First-principles data

formula	system	method	remark	N 1s binding energy (referenced to the vacuum level of the adsorbate-free surface, calibrated to one measured line) [eV]
(101) face of alpha-cristobalite SiO2 carrying 4.9 hydroxyls per square nanometre as single silanols	N atom (in C3H10N, which has no bond to the surface; bonded to 2 H and 2 C; donating 2 H bonds to O) of reacted HNEtMe (turned into C3H10N (with H from the slab, with no bond to the surface)), coverage 0.61 per nm²	HSE06 ΔSCF on r2SCAN+rVV10 geometries	its lab check passed, but had no case like this; other products may be lower	406.94